Fe4O5F3 (space group Pc, #7) by r2SCAN+U → hole effective mass at 20° from the a axis 4.3 m₀, m*_h,b 13 m₀, hole effective mass at 4° from [101] 13 m₀
Tl2NiI2Cl2 (space group Fmmm, #69) by r2SCAN+U+rVV10 → mean net atomic charge of Tl from Bader analysis 0.69 e, mean net atomic charge of Ni from Bader analysis 0.97 e, mean net atomic charge of I from Bader analysis -0.50 e, mean net atomic charge of Cl from Bader analysis -0.67 e
Sr2Y4Sb3N2 (space group I4/mmm, #139) by r2SCAN+rVV10 → unscreened intraband plasma energy 1.75 eV, minimum unscreened ħω_p over polarizations 0.23 eV, lowest plasmon energy 13.99 eV, opaque-surface solar absorptance α_sol 69 %, visible light transmittance of a 10 nm film 52 %, width of the hyperbolic frequency range 0.08 eV
ordered Ba0.6Ca0.4 (space group Cmcm, #63) by DFT-r2SCAN → logarithmic volume derivative of the magnetic moment -0.10, inverse volume compressibility 10.7 GPa